Computed values

monoclinic Ca2ZnRhO6 (#14) was studied in DFT (r2SCAN), where its formation energy relative to the convex hull equals 44 meV atom⁻¹, its energy of cohesion equals 4.72 eV atom⁻¹ and its density equals 5.01 g/cc.
Within DFT (r2SCAN), orthorhombic K2PtS2 (#71) is found to have an n-type DOS effective mass of 3.2 m_0, a conduction band effective density of states Nc at room temperature of 1.5e+20 per cm³, a gap to the next-higher conduction band of 2.07 eV, an effective mass of holes of 1.7 m_0, a hole DOS mass mdh of 6.0 m_0 and a Nv at room temperature of 3.7e+20 per cm³.
orthorhombic Pd7Pt2In3 (#69) was studied in DFT (r2SCAN), where its minimum Pd–Pt interatomic distance equals 2.79 angstrom, its minimum Pd–In interatomic distance equals 2.80 angstrom and its shortest Pd–Pd distance equals 2.80 angstrom.
monoclinic KPd(SO4)2 (#12) was studied in DFT (r2SCAN), where its ΔHf equals -1.37 eV atom⁻¹.
monoclinic Cs4CmO4 (#12) was studied in hybrid DFT (HSE06), where its calculated E_gap equals 1.88 eV.
Within r²SCAN+rVV10, monoclinic Y6Bi3Sb2Te (#12) is found to have an antimony electric field gradient (Vzz) of -1.00 ×10²¹ V/m², an asymmetry parameter η of the Sb EFG tensor of 0.71, a size of the Sb NMR quadrupolar coupling CQ of 13.1 MHz, a highest pure quadrupole resonance frequency of antimony of 3.64 MHz, a tellurium electric field gradient (Vzz) of 1.67 ×10²¹ V/m² and an asymmetry parameter η of the Te EFG tensor of 0.97.
Within r²SCAN+rVV10, hexagonal LaAg3(CN)6·3H2O (#193) is found to have an n-type DOS effective mass of 0.94 m_0, a conduction band effective density of states Nc at room temperature of 2.3e+19 per cm³, a gap to the next-higher conduction band of 0.00 eV, an effective mass of holes of 2.0 m_0, a hole DOS mass mdh of 3.2 m_0 and a Nv at room temperature of 1.4e+20 per cm³.
Within DFT (r2SCAN), orthorhombic NbFeRuIr (#47) is found to have a Re(ε) at 633 nm of 13 and an imaginary part of the relative permittivity at 633 nm of 37.